Computed values

Task: estimate the harmonic transition-state theory on rev-vdW-DF2 result for the reaction CH2NC* → CHNC* + H* on Co(0001) (remark: this method missed its lab check on barriers).
Answer: log₁₀ of the forward rate constant kf (s⁻¹) at 200 °C 9.4, log₁₀ of the forward rate constant kf (s⁻¹) at 300 °C 10.0, log₁₀ of the forward rate constant kf (s⁻¹) at 400 °C 10.4 and log10 of the reverse rate constant in s⁻¹ at 300 °C, per site at unit coverages 9.2

Task: estimate the harmonic transition-state theory on RPBE//rev-vdW-DF2 result for the reaction cyclo[C(CH2CH3)CH2CH2CH2CH]* → cyclo[C(CH2CH3)CH2CH2CHCH]* + H* on Ir(111) (remark: the reactant is unbound in this method, so this means little).
Answer: log₁₀ of the forward rate constant kf (s⁻¹) at 200 °C 8.7, log₁₀ of the forward rate constant kf (s⁻¹) at 300 °C 9.5 and log₁₀ of the forward rate constant kf (s⁻¹) at 400 °C 10.1